1. α-cristobalite SiO2(101) with single silanols (one OH per surface Si) at 4.9 per nm², reaction O-Si(SiCl3)Cl2* + H → O-Si(SiCl3)Cl* + HCl (ligand's removal by a hydrogen atom; following O-H* + Si2Cl6 → O-Si(SiCl3)Cl2* + HCl; the grafted Si is bonded to one O of the surface; SiCl3 = trichlorosilyl), 1.63 nm² supercell: RPBE//r²SCAN+rVV10 (remark: not checked against measurements) energy barrier measured from the adsorbed state 0.40 eV, ETS relative to separated reactants 0.45 eV, reverse barrier from the adsorbed products 0.61 eV, overall energy barrier including desorption (largest rise from any state to a later one) 0.45 eV
2. OH-terminated amorphous Al2O3 (7.2 OH nm⁻²), reaction butanal → C4H7O* + H* (as an enolate), surface cell area 1.11 nm²: optB88-vdW//r²SCAN+rVV10 (remark: r2SCAN+rVV10 missed its lab check on barriers; includes a surface proton's move; one patch of a glass that a learned potential made; the slab has a lower form) reaction barrier from the adsorbed state 1.00 eV
3. (100) surface of β-ZrF4, ligand transfer F* + BCl3 → Cl* + BFCl2, which hands Cl to a top Zr atom (originally bonded to 6 F; already with 2 Cl in place of as many F), 1.54 nm² supercell: ωB97M-V//r²SCAN+rVV10 (remark: r2SCAN+rVV10 missed its lab check on barriers) energy barrier from the adsorbed state 0.95 eV, transition state energy with respect to the separated reactants 0.41 eV, barrier for the reverse step, starting from an intermediate 0.24 eV
4. AlN(10-10) with OH on every surface Al and H on every surface N, one per atom, reaction O-H* + MoO2Cl2 → O-MoO2Cl* + HCl (first ligand exchange), 0.93 nm² supercell: RPBE//r²SCAN+rVV10 (remark: r2SCAN+rVV10 missed its lab check on barriers) energy barrier measured from the adsorbed state 0.79 eV, ETS relative to separated reactants 0.83 eV, reverse barrier from the adsorbed products 0.35 eV, overall energy barrier including desorption (largest rise from any state to a later one) 0.83 eV
5. OH-terminated amorphous HfO2 (6.7 OH nm⁻²), reaction O-H* + SiMe2(tBu)(NMe2) → O-SiMe2(tBu)* + HNMe2 (SiMe2(tBu)(NMe2) = (tert-butyl)(dimethylamino)dimethylsilane), surface cell area 1.19 nm²: rev-vdW-DF2//r²SCAN+rVV10 (remark: r2SCAN+rVV10 missed its lab check on barriers; one patch of a glass that a learned potential made) reaction barrier from the adsorbed state 1.24 eV, ETS relative to the separated reactants 0.27 eV
6. (111)-oriented Si surface capped with Cl atoms, reaction AsH3(g) + Cl* → AsH2* + HCl(g) (exchange with a surface group; the two bonds swap partners) at a surface Si atom, cell area 1.15 nm²: rev-vdW-DF2//r²SCAN+rVV10 (remark: not checked against measurements) reaction barrier with respect to the adsorbed initial state 2.33 eV, TS energy relative to isolated reactants 2.18 eV, reverse barrier from the adsorbed products 2.02 eV, overall energy barrier including desorption (largest rise from any state to a subsequent one) 2.33 eV
7. hydrogen-terminated germanium (111) with one Ge-H bond per top-layer atom, etch step (*Ge)3GeH + H2(g) → (*Ge)2GeH2 + *GeH (H2 breaking the Ge-Ge back bond), cell area 1.25 nm²: RPBE//r²SCAN+rVV10 (remark: r2SCAN+rVV10 missed its lab check on barriers) activation energy Ea with respect to the adsorbed reactant state 2.84 eV, TS energy relative to isolated reactants 2.86 eV, activation energy of the reverse reaction 1.52 eV
8. H-terminated Si(001)-(2×1), reaction BCl3(g) + H* → BCl2* + HCl(g) (exchange with a surface group; the two bonds swap partners) at a surface Ge atom next to Si, 2.36 nm² supercell: ωB97M-V//r²SCAN+rVV10 (remark: not checked against measurements) energy barrier measured from the adsorbed state 1.65 eV, ETS relative to separated reactants 1.33 eV, reverse barrier from the adsorbed products 1.05 eV, overall energy barrier including desorption (largest rise from any state to a later one) 1.65 eV
9. fluorinated β-Ga2O3 (010) surface with an F coverage of 11.6 nm⁻², ligand transfer F* + AlCl(CH3)2 → CH3* + AlFCl(CH3), which hands CH3 to a top Ga atom (originally bonded to 3 F and 2 O; already with 1 CH3 in place of as many F), 1.37 nm² supercell: r²SCAN+rVV10 (remark: this method missed its lab check on barriers; a higher saddle may lie on the way; a lower path may exist; the barrier may be largely the molecule's release from another site; the surface is metastable, as it has a lower form) energy barrier from the adsorbed state 2.00 eV, transition state energy with respect to the separated reactants -0.20 eV, reverse barrier from the adsorbed products 0.57 eV
10. porous OSG (SiCOH) with CH3/Si = 2/3 (Si27C18O45H54 cell), reaction Si-CH3 + H2O → Si-OH + CH4 of one molecule with one Si-CH3 bond, scission of one 1.84 Å bond chosen for its low-lying transition state, with 3 O and 1 C around the attacked silicon and 3 H and 1 Si around the leaving carbon, whose other bonds lie 110°, 111° and 111° from it: rev-vdW-DF2 on r²SCAN+rVV10 geometries (remark: barely checked against measurements; the glass is a bond-switching model; probably about 0.2 eV too low, to judge by coupled cluster on molecules) ETS − E(lowest state of the molecule beside the bond) 1.83 eV
11. Ru(0001) with 1.0×10¹⁴ O/cm² on its terrace, etch step *RuO3 + *O → RuO4(g) (the Ru is an adatom, and takes O from the terrace), 1.01 nm² supercell: RPBE//r²SCAN+rVV10 (remark: not checked against measurements; a higher saddle may lie on the way; the saddle may be that of another motion) forward activation energy 0.95 eV, overall barrier including desorption (largest rise from any state to a later one) 3.70 eV
12. 4H-SiC(0001) slab with every top-layer silicon atom terminated by one hydrogen atom, reaction Mo(CO)6 → Mo(CO)5* + CO, surface cell area 0.98 nm²: HSE06-D3(BJ)//r²SCAN+rVV10 (remark: r2SCAN+rVV10 missed its lab check on barriers; on the hexagonally stacked one of this polytype's two terraces; the saddle may be that of another motion) reaction barrier from the adsorbed state 1.47 eV, ETS relative to the separated reactants 1.04 eV
13. a-Si3N4 slab terminated by NH2 (4.3 nm⁻²) and NH (4.3 nm⁻²), reaction N-H* + Si2Cl6 → N-SiCl3* + SiHCl3, surface cell area 1.16 nm²: optB88-vdW//r²SCAN+rVV10 (remark: r2SCAN+rVV10 missed its lab check on barriers; a higher saddle may lie on the way; includes a surface proton's move; its edge-sharing tetrahedra may be unusually reactive; one patch of a glass that a learned potential made; the slab has a lower form) reaction barrier from the adsorbed state 0.74 eV
14. bare molybdenum(110), reaction Mo(C6H6)2 → C12H11Mo* + H* (by C-H scission) at a full inhibitor layer of aniline (bound by aniline → C6H6N* + ½ H2; 2.6 per nm²), less one molecule per cell,, surface cell area 1.54 nm²: rev-vdW-DF2//r²SCAN+rVV10 (remark: not checked against measurements) reaction barrier from the adsorbed state 0.41 eV
15. free sheet of graphene, etch step ClF3(g) → ClF2 (near the surface, with no covalent bond to it) + F (on 1 C), where the ClF2 is held as an anion (ClF3 breaking its Cl-F bond), 1.30 nm² cell: RPBE//r²SCAN+rVV10 (remark: not checked against measurements) reaction barrier with respect to the path's starting point 0.35 eV, transition state energy with respect to the separated reactants 0.30 eV, Ea,rev 0.40 eV
16. clean GaN(10-10), reaction SiH4(g) → SiH3* + H* (dissociative adsorption; SiH3 goes to the N atom and H to the Ga atom) at two bonded surface atoms (bare Ga and bare N), 1.32 nm² cell: RPBE//r²SCAN+rVV10 (remark: r2SCAN+rVV10 missed its lab check on barriers) energy barrier measured from the adsorbed state 0.26 eV, ETS relative to separated reactants 0.31 eV, reverse reaction barrier 1.92 eV, overall energy barrier (largest rise from any state to a later one) 0.31 eV
17. Cu(100), with half a layer of Cl in fourfold hollows (c(2×2)), reaction H2 → H* + H* (on the surface's metal atoms), 1.01 nm² cell: RPBE//r²SCAN+rVV10 (remark: r2SCAN+rVV10 missed its lab check on barriers) reaction barrier from the adsorbed state 1.92 eV, ETS relative to the separated reactants 1.95 eV
18. bare InP(110), reaction AsH2C(CH3)3(g) → AsHC(CH3)3* + H* (dissociative adsorption; AsHC(CH3)3 goes to the In atom and H to the P atom) at two bonded surface atoms (bare In and bare P), cell area 1.47 nm²: RPBE//r²SCAN+rVV10 (remark: r2SCAN+rVV10 missed its lab check on barriers) reaction barrier with respect to the adsorbed initial state 0.97 eV, TS energy relative to isolated reactants 0.85 eV, reverse barrier height 1.11 eV
19. clean strained-Si (001) surface (2×1, −3.0% in-plane strain), reaction As (second layer) + Si (top layer) → As (top layer) + Si (second layer) (direct exchange between the top two layers; the two bonded atoms swap places directly, with no adatom or vacancy to help), 2.22 nm² supercell: RPBE//r²SCAN+rVV10 (remark: not checked against measurements; a bare dimer is flat rather than buckled in some state) activation energy barrier (Ea) 0.81 eV, reverse reaction barrier 1.76 eV, overall energy barrier (largest rise from any state to a later one) 0.87 eV
20. clean strained-Si (001) surface (2×1, +1.5% in-plane strain), reaction In (second layer) + Si (top layer) → In (top layer) + Si (second layer) (direct exchange between the top two layers; the two bonded atoms swap places directly, with no adatom or vacancy to help), 2.44 nm² supercell: rev-vdW-DF2//r²SCAN+rVV10 (remark: not checked against measurements) activation energy barrier (Ea) 0.96 eV, reverse reaction barrier 1.51 eV
21. OH-terminated amorphous InGaZnO4 (6.9 OH nm⁻²), reaction O-H* + Ru(EtCp)2 → O-Ru(EtCp)* + EtCpH (Ru(EtCp)2 = bis(ethylcyclopentadienyl)ruthenium), surface cell area 1.16 nm²: r²SCAN+rVV10 (remark: this method missed its lab check on barriers; crowded by its periodic images; one patch of a glass that a learned potential made; the slab has a lower form) reaction barrier from the adsorbed state 1.93 eV
22. bare (110) face of NiAl, reaction Hf(NMe2)4 → C8H23HfN4* + H* (by C-H scission; Hf(NMe2)4 = tetrakis(dimethylamido)hafnium), surface cell area 0.92 nm²: r²SCAN+rVV10 (remark: this method missed its lab check on barriers; crowded by its periodic images) reaction barrier from the adsorbed state 0.95 eV, ETS relative to the separated reactants -1.49 eV
23. uncovered (010) face of NiSi in the Pnma axis convention where b is the smallest lattice constant, etch step CCl4(g) → CCl2 (on 2 Ni) + 2 Cl (each on 1 Si), where the CCl2 is held only through its Cl, with no bond from its C to the surface (CCl4 breaking its C-Cl bond), 1.13 nm² supercell: RPBE//r²SCAN+rVV10 (remark: not checked against measurements; the surface is metastable, as it has a lower form) energy barrier from the adsorbed state 0.11 eV, transition state energy with respect to the separated reactants 0.38 eV, overall barrier (largest rise from any state to a later one) 0.38 eV
24. NH-terminated TiN(111) (a full NH monolayer on the sites of the next N layer), reaction N-H* + RuO4 → N* and (RuO4·H)*, surface cell area 0.93 nm²: RPBE//r²SCAN+rVV10 (remark: r2SCAN+rVV10 missed its lab check on barriers; a structure isn't fully relaxed; includes a rearrangement of the surface) reaction barrier from the adsorbed state 0.53 eV